Calculated properties

With MACE-MPA-0+D3(BJ) (machine-learned potential), we obtain for Zn4GeSi3As8 in P-4 a lowest optical phonon at the zone centre (negative if imaginary) of 61.06 cm⁻¹.